With r2SCAN, we obtain for Hf$_7$WO$_{16}$ (No. 225) a largest atomic moment of 1.08 μB, a magnetisation of 0.00 T and a lead of parallel spins over the best other order of -4 meV per magnetic atom. Calculations on the (001) AlGe surface (No. 2) with RPBE yield an adsorption energy of OH by RPBE of -0.39 eV, an adsorption energy of Cl by RPBE of -0.83 eV and an adsorption energy of Cl less that of OH by RPBE of -0.447 eV. With r²SCAN+rVV10, we obtain for the (100) GeSiSe$_3$ surface (No. 14) a semilocal ionisation energy of 5.60 eV and a semilocal electron affinity of 3.93 eV. Calculations on the (10$\bar{1}$1) Hf$_4$N$_3$ surface (No. 160) with r2SCAN yield an adsorption energy of whole N2 in r2SCAN of -4.03 eV.